{"formula": "Ag7TlSe", "sg": "P4/nmm", "xc": "r2SCAN+rVV10", "bulk modulus [GPa]": 65}
{"formula": "Cu2Ge3Li6Zn", "sg": "Imm2", "xc": "r2SCAN+rVV10", "shear modulus G [GPa]": 48, "elastic modulus (E) [GPa]": 115}
{"formula": "ThIr3B", "sg": "Pm-3m", "case": "(100) surface", "xc": "r2SCAN meta-GGA", "surface energy γ [J/m2]": 1.8}
{"formula": "As2CTa2", "sg": "R-3m", "xc": "rev-vdW-DF2", "mass density [g/cm^3]": 10.89, "energy above the convex hull of competing phases [meV per atom]": 190, "N(E_F) [per eV per atom]": 0.14}
{"formula": "ordered CdTe0.75S0.25", "sg": "R3m", "case": "carriers: both", "xc": "HSE06 with spin-orbit coupling where it matters, at 300 K", "m*_DOS,e (HSE06) [mₑ]": 0.13, "density of states effective mass of holes calculated with the HSE06 hybrid functional [mₑ]": 0.47}
{"formula": "B4Cr2SiTi", "sg": "Pmmm", "case": "(111) face", "xc": "r2SCAN meta-GGA", "electron work function [eV]": 4.7}
{"formula": "CuLiO2", "sg": "Fd-3m", "xc": "r2SCAN+U+rVV10", "bulk modulus [GPa]": 143}
{"formula": "K3LiSi4", "sg": "Pnma", "xc": "r2SCAN meta-GGA", "heat of formation [eV/atom]": -0.2}
{"formula": "HfOS", "sg": "P213", "xc": "r2SCAN+rVV10", "bulk modulus [GPa]": 156}
{"formula": "AgIn3Sb2Te2", "sg": "P-4m2", "xc": "HSEsol", "volume per atom [Å³ per atom]": 33}
{"formula": "NiO6V2", "sg": "P-1", "xc": "r2SCAN+U", "bulk modulus [GPa]": 108}
{"formula": "As23B23BeTe", "sg": "P3m1", "xc": "r2SCAN+rVV10", "magnetization M [μB per atom]": 0.0}
{"formula": "LiYMgWN4", "sg": "Pna21", "xc": "r2SCAN meta-GGA", "high-frequency dielectric constant": 5.09, "lowest optical phonon frequency at Γ [cm^-1]": 53, "max. Gamma-point phonon frequency (incl. LO/TO splitting) [cm^-1]": 910, "mean polar phonon frequency [cm^-1]": 304}
{"formula": "Cu3O19Ta7", "sg": "P6_3/m", "xc": "r2SCAN+rVV10", "theoretical E_gap [eV]": 1.4}
{"formula": "SrSnS2", "sg": "Pm", "xc": "r2SCAN+rVV10", "magnetization M [μB per atom]": 0.0}
{"formula": "Co4Ni3Cu", "sg": "I4/mmm", "xc": "r2SCAN meta-GGA", "bulk modulus [GPa]": 211}
{"formula": "cubic O8W2Zr", "sg": "P2_13", "xc": "G0W0 with spin-orbit coupling", "theoretical E_gap [eV]": 6.0, "measured": "band gap 4.0 eV (powder)"}
{"formula": "AgHfIr2Mg2", "sg": "P4/mmm", "xc": "r2SCAN meta-GGA", "mass density [g/cm^3]": 11.91, "energy above the convex hull of competing phases [meV per atom]": 40, "cohesive energy per atom [eV/atom]": 5.14, "N(E_F) [per eV per atom]": 0.23}
{"formula": "BiPt2Ra6Tl", "sg": "Pmn2_1", "xc": "r2SCAN+rVV10", "bulk modulus [GPa]": 25}
{"formula": "C2MnO6Sr", "sg": "P-31c", "xc": "r2SCAN+U", "volume per atom [Å³ per atom]": 12}
{"formula": "orthorhombic AgInS2", "xc": "r2SCAN+rVV10", "shear modulus G [GPa]": 14, "elastic modulus (E) [GPa]": 38}
{"formula": "As3Ga", "sg": "Pm", "case": "spin polarization neglected", "xc": "r2SCAN+rVV10", "volume per atom [Å³ per atom]": 24}
{"formula": "BaO3Zn2", "sg": "Immm", "xc": "HSE06 hybrid DFT", "theoretical E_gap [eV]": 3.1}
{"formula": "HgO6V2", "sg": "C2/m", "xc": "r2SCANh", "theoretical min. direct gap [eV]": 3.75, "mass density [g/cm^3]": 5.41, "energy above the convex hull of competing phases [meV per atom]": -18}